Computed values

| Crystal | Case | Method | Remark | Result |
|---|---|---|---|---|
| rock-salt BaO with 2 Mg for Ba in 16 formula units | one quasi-random cell, stress-free, space group Cm, pseudocubic axes a ≤ b ≤ c | r2SCAN+rVV10 | this method missed its lab check | a-axis soft-mode frequency 150 cm-1; soft phonon frequency for polarization along b 150 cm-1; soft-mode wavenumber along c 140 cm-1; relative contribution of the soft mode to the lattice dielectric constant along a 0.25; relative contribution of the soft mode to the lattice dielectric constant along b 0.25; Δε_soft/ε_ion along c 0.18 |
| perovskite CaTiO3:Na,F (1 Na_Ca + 1 F_O per 8 f.u.) | configuration: lowest-energy found, stress: none, space group: Pm, axes: pseudocubic (a ≤ b ≤ c) | LDA | the same calculation in r2SCAN+rVV10 missed its lab check; the perovskite cell's tilts and polarity may come from its cation order; the cell is polar, so this may be a frozen ferroelectric's response | a-axis soft-mode frequency 99 cm-1; soft phonon frequency for polarization along b 98 cm-1; soft-mode wavenumber along c 133 cm-1; relative contribution of the soft mode to the lattice dielectric constant along a 0.27; relative contribution of the soft mode to the lattice dielectric constant along b 0.45; Δε_soft/ε_ion along c 0.23 |
| perovskite BaTiO3:La,Al (4 La_Ba + 4 Al_Ti per 8 f.u.) | single quasirandom supercell relaxed to zero stress, Cc, pseudocubic axes ordered a ≤ b ≤ c | LDA | the same calculation in r2SCAN+rVV10 missed its lab check | a-axis soft-mode frequency 161 cm-1; soft phonon frequency for polarization along b 161 cm-1; soft-mode wavenumber along c 49 cm-1; relative contribution of the soft mode to the lattice dielectric constant along a 0.16; relative contribution of the soft mode to the lattice dielectric constant along b 0.16; Δε_soft/ε_ion along c 0.26 |
| Ge-doped SrZrO3 perovskite (1 Ge replacing Zr per 8 f.u.) | sp. gr. P-1, zero applied stress, pseudo-cubic basis with c ≥ b ≥ a | GGA-PBEsol | the same calculation in r2SCAN+rVV10 missed its lab check | a-axis soft-mode frequency 76 cm-1; soft phonon frequency for polarization along b 80 cm-1; soft-mode wavenumber along c 222 cm-1; relative contribution of the soft mode to the lattice dielectric constant along a 0.15; relative contribution of the soft mode to the lattice dielectric constant along b 0.11; Δε_soft/ε_ion along c 0.13 |
| perovskite BaTiO3 with 1 substitutional Zn_Ti and 1 V_O in 8 formula units | lowest-energy configuration found, zero stress, space group Cm, pseudocubic axes with a ≤ b ≤ c | r2SCAN+rVV10 | this method missed its lab check; the cell is polar, so this may be a frozen ferroelectric's response | a-axis soft-mode frequency 132 cm-1; soft phonon frequency for polarization along b 132 cm-1; soft-mode wavenumber along c 162 cm-1; relative contribution of the soft mode to the lattice dielectric constant along a 0.21; relative contribution of the soft mode to the lattice dielectric constant along b 0.21; Δε_soft/ε_ion along c 0.11 |
| perovskite (SrZrO3)_8 cell with Y occupying 2 of the Sr positions and 1 more left vacant | configuration: lowest-energy found, stress: none, space group: Pm, axes: pseudocubic (a ≤ b ≤ c) | GGA-PBEsol | the same calculation in r2SCAN+rVV10 missed its lab check; the cell is polar, so this may be a frozen ferroelectric's response | a-axis soft-mode frequency 82 cm-1; soft phonon frequency for polarization along b 224 cm-1; soft-mode wavenumber along c 235 cm-1; relative contribution of the soft mode to the lattice dielectric constant along a 0.25; relative contribution of the soft mode to the lattice dielectric constant along b 0.32; Δε_soft/ε_ion along c 0.15 |
| perovskite SrZrO3 with 1 Si for Zr in 8 formula units | stress-free, space group R-3, pseudocubic axes a ≤ b ≤ c | GGA-PBEsol | the same calculation in r2SCAN+rVV10 missed its lab check | a-axis soft-mode frequency 57 cm-1; soft phonon frequency for polarization along b 57 cm-1; soft-mode wavenumber along c 57 cm-1; relative contribution of the soft mode to the lattice dielectric constant along a 0.10; relative contribution of the soft mode to the lattice dielectric constant along b 0.10; Δε_soft/ε_ion along c 0.10 |
| rock-salt MgO with 2 Be for Mg in 16 formula units | one quasi-random cell, (111) film clamped to the lattice of VN, space group P1, pseudocubic axes a ≤ b ≤ c | r2SCAN+rVV10 | this method missed its lab check; r2SCAN+rVV10 missed a lab check of how strain shifts anatase's soft mode | a-axis soft-mode frequency 486 cm-1; relative contribution of the soft mode to the lattice dielectric constant along b 0.10 |
| rutile TiO2 with 1 Ti replaced by Ce in a supercell of 16 formula units | stress-free, space group Cm, the ideal rutile cell's axes a ≤ b | r2SCAN+rVV10 | this method missed its lab check; the rutile cell can't hold a distortion that may lower it; functionals disagree on how polar it is; the cell is polar, so this may be a frozen ferroelectric's response; undoped rutile TiO2 comes out much too soft | a-axis soft-mode frequency 59 cm-1; soft phonon frequency for polarization along b 65 cm-1; soft-mode wavenumber along c 28 cm-1; relative contribution of the soft mode to the lattice dielectric constant along a 0.25; relative contribution of the soft mode to the lattice dielectric constant along b 0.50; Δε_soft/ε_ion along c 0.74 |
| SrTiO3–SrZrO3 perovskite superlattice with (110) orientation | period of 1 + 3 cation layers, stress-free P21 structure, a ≤ b in pseudocubic notation | r2SCAN+rVV10 | this method missed its lab check; the cell is polar, so this may be a frozen ferroelectric's response; omits the quantum motion that keeps real SrTiO3 non-polar | a-axis soft-mode frequency 206 cm-1; soft phonon frequency for polarization along b 141 cm-1; soft-mode wavenumber along c 143 cm-1; relative contribution of the soft mode to the lattice dielectric constant along a 0.34; relative contribution of the soft mode to the lattice dielectric constant along b 0.13; Δε_soft/ε_ion along c 0.11 |
| Ce-doped BaZrO3 perovskite (1 Ce replacing Zr per 8 f.u.) | sp. gr. R-3, zero applied stress, pseudo-cubic basis with c ≥ b ≥ a | GGA-PBEsol | the same calculation in r2SCAN+rVV10 missed its lab check | a-axis soft-mode frequency 92 cm-1; soft phonon frequency for polarization along b 92 cm-1; soft-mode wavenumber along c 92 cm-1; relative contribution of the soft mode to the lattice dielectric constant along a 0.11; relative contribution of the soft mode to the lattice dielectric constant along b 0.11; Δε_soft/ε_ion along c 0.11 |
| 16-formula-unit rock-salt MgO supercell with 1 B_Mg and 1 N_O | lowest-energy configuration found, zero stress, space group Cm, pseudocubic axes with a ≤ b ≤ c | r2SCAN+rVV10 | this method missed its lab check | a-axis soft-mode frequency 417 cm-1; soft phonon frequency for polarization along b 445 cm-1; soft-mode wavenumber along c 445 cm-1; relative contribution of the soft mode to the lattice dielectric constant along a 0.15; relative contribution of the soft mode to the lattice dielectric constant along b 0.10; Δε_soft/ε_ion along c 0.10 |
| a (111) superlattice of perovskite BaTiO3 and BaSnO3 | 2 and 2 cation planes in turn, stress-free, space group R-3m, pseudocubic axes a ≤ b ≤ c | LDA | the same calculation in r2SCAN+rVV10 missed its lab check | a-axis soft-mode frequency 89 cm-1; soft phonon frequency for polarization along b 89 cm-1; soft-mode wavenumber along c 89 cm-1; relative contribution of the soft mode to the lattice dielectric constant along a 0.30; relative contribution of the soft mode to the lattice dielectric constant along b 0.30; Δε_soft/ε_ion along c 0.30 |
| perovskite SrZrO3 with 2 substitutional Ta_Zr and 1 V_Sr in 8 formula units | most favorable arrangement found, cell and ions relaxed, space group P1, referred to pseudo-cubic axes a ≤ b ≤ c | r2SCAN+rVV10 | this method missed its lab check; the cell is polar, so this may be a frozen ferroelectric's response | a-axis soft-mode frequency 209 cm-1; soft phonon frequency for polarization along b 219 cm-1; soft-mode wavenumber along c 212 cm-1; relative contribution of the soft mode to the lattice dielectric constant along a 0.18; relative contribution of the soft mode to the lattice dielectric constant along b 0.12; Δε_soft/ε_ion along c 0.10 |
| C-doped SrTiO3 perovskite (1 C replacing Ti per 8 f.u.) | stress-free, space group P1, pseudocubic axes a ≤ b ≤ c | LDA | the same calculation in r2SCAN+rVV10 missed its lab check; the cell is polar, so this may be a frozen ferroelectric's response; omits the quantum motion that keeps real SrTiO3 non-polar | a-axis soft-mode frequency 100 cm-1; relative contribution of the soft mode to the lattice dielectric constant along a 0.10 |
| perovskite BaTiO3 with 1 substitutional Ca_Ti and 1 V_O in 8 formula units | most favorable arrangement found, cell and ions relaxed, space group P1, referred to pseudo-cubic axes a ≤ b ≤ c | GGA-PBEsol | the same calculation in r2SCAN+rVV10 missed its lab check; functionals give different space groups; the cell is polar, so this may be a frozen ferroelectric's response | a-axis soft-mode frequency 34 cm-1; relative contribution of the soft mode to the lattice dielectric constant along a 0.14; Δε_soft/ε_ion along c 0.18 |
| B1 MgO in which 1 Mg atoms are replaced by B and 1 more by Li, in 16 formula units | lowest-energy configuration found, zero stress, space group Cm, pseudocubic axes with a ≤ b ≤ c | LDA | the same calculation in r2SCAN+rVV10 missed its lab check | a-axis soft-mode frequency 446 cm-1; soft phonon frequency for polarization along b 446 cm-1; soft-mode wavenumber along c 396 cm-1; relative contribution of the soft mode to the lattice dielectric constant along a 0.12; relative contribution of the soft mode to the lattice dielectric constant along b 0.12; Δε_soft/ε_ion along c 0.12 |
| Na-doped KTaO3 perovskite (1 Na replacing K per 8 f.u.) | stress-free, space group Pm-3m, pseudocubic axes a ≤ b ≤ c | LDA | the same calculation in r2SCAN+rVV10 missed its lab check; the soft mode is very sensitive to the pseudopotentials | a-axis soft-mode frequency 72 cm-1; soft phonon frequency for polarization along b 72 cm-1; soft-mode wavenumber along c 72 cm-1; relative contribution of the soft mode to the lattice dielectric constant along a 0.61; relative contribution of the soft mode to the lattice dielectric constant along b 0.61; Δε_soft/ε_ion along c 0.61 |
| rutile-phase TiO2 containing 1 Y and 1 P in place of Ti atoms per 16 formula units | most stable configuration found, cell and ions fully relaxed, P1 symmetry, ideal rutile axes (a ≤ b) | GGA-PBEsol | the same calculation in r2SCAN+rVV10 missed its lab check; the rutile cell can't hold a distortion that may lower it; the cell is polar, so this may be a frozen ferroelectric's response; undoped rutile TiO2 comes out much too soft | a-axis soft-mode frequency 56 cm-1; soft phonon frequency for polarization along b 50 cm-1; soft-mode wavenumber along c 50 cm-1; relative contribution of the soft mode to the lattice dielectric constant along a 0.47; relative contribution of the soft mode to the lattice dielectric constant along b 0.11; Δε_soft/ε_ion along c 0.67 |
| perovskite BaTiO3 with 1 In for Ti and 1 interstitial H in 8 formula units | lowest arrangement found, stress-free, space group P1, pseudocubic axes a ≤ b ≤ c | LDA | the same calculation in r2SCAN+rVV10 missed its lab check; the cell is polar, so this may be a frozen ferroelectric's response | a-axis soft-mode frequency 89 cm-1; soft phonon frequency for polarization along b 137 cm-1; soft-mode wavenumber along c 166 cm-1; relative contribution of the soft mode to the lattice dielectric constant along a 0.35; relative contribution of the soft mode to the lattice dielectric constant along b 0.19; Δε_soft/ε_ion along c 0.15 |
| layered Ruddlesden-Popper perovskite Ca4Zr3O10 | P21/c phase under -2% (001) epitaxial strain, Ruddlesden-Popper aristotype axes chosen so that a ≤ b | r2SCAN+rVV10 | this method missed its lab check; the Ruddlesden-Popper cell can't hold tilts that may lower it; r2SCAN+rVV10 missed a lab check of how strain shifts anatase's soft mode | a-axis soft-mode frequency 122 cm-1; soft phonon frequency for polarization along b 122 cm-1; soft-mode wavenumber along c 83 cm-1; relative contribution of the soft mode to the lattice dielectric constant along a 0.11; relative contribution of the soft mode to the lattice dielectric constant along b 0.11; Δε_soft/ε_ion along c 0.44 |
| 16-formula-unit anatase TiO2 cell containing 1 substitutional Gd_Ti and 1 interstitial H_i | stress-free Pm cell, most stable ordering found, in the frame of the ideal anatase cell with a ≤ b | GGA-PBEsol | the same calculation in r2SCAN+rVV10 missed its lab check; functionals disagree on whether it's polar | a-axis soft-mode frequency 41 cm-1; soft phonon frequency for polarization along b 243 cm-1; soft-mode wavenumber along c 267 cm-1; relative contribution of the soft mode to the lattice dielectric constant along a 0.12; relative contribution of the soft mode to the lattice dielectric constant along b 0.21; Δε_soft/ε_ion along c 0.17 |
| periodically repeated stack of (100)-oriented TiO2 and HfO2 layers on a common anatase lattice | 2 and 1 cation planes in turn, stress-free, space group Imma, the ideal anatase cell's axes | GGA-PBEsol | the same calculation in r2SCAN+rVV10 missed its lab check; functionals give different space groups | a-axis soft-mode frequency 151 cm-1; soft phonon frequency for polarization along b 54 cm-1; soft-mode wavenumber along c 285 cm-1; relative contribution of the soft mode to the lattice dielectric constant along a 0.15; relative contribution of the soft mode to the lattice dielectric constant along b 0.30; Δε_soft/ε_ion along c 0.74 |
| perovskite SrTiO3 with 2 Nd for Sr and 2 Al for Ti in 8 formula units | one quasi-random cell, stress-free, space group Cm, pseudocubic axes a ≤ b ≤ c | r2SCAN+rVV10 | this method missed its lab check; functionals disagree on whether it's polar; the cell is polar, so this may be a frozen ferroelectric's response; omits the quantum motion that keeps real SrTiO3 non-polar | a-axis soft-mode frequency 57 cm-1; soft phonon frequency for polarization along b 67 cm-1; soft-mode wavenumber along c 67 cm-1; relative contribution of the soft mode to the lattice dielectric constant along a 0.87; relative contribution of the soft mode to the lattice dielectric constant along b 0.11; Δε_soft/ε_ion along c 0.11 |